Calculated properties

[PBEsol] ordered Mg0.25Zn0.75S0.5Te0.25Se0.25 in Pm: mh* (harmonic average over directions) = 0.307 mₑ